* InGaZnO4 quenched into the amorphous state at 270 K ps⁻¹, Ga atom (bonded to 4 O; 2.60 Å from the defect) at interstitial H (charge +1; as a hydroxyl; nearest metals Zn at 2.4 Å, In at 2.6 Å, Ga at 2.6 Å, In at 2.8 Å and In at 2.9 Å): HSE06 on r²SCAN geometries (remark: such values missed their lab check; a learned potential made the glass) ⁷¹Ga C_Q 18.1 MHz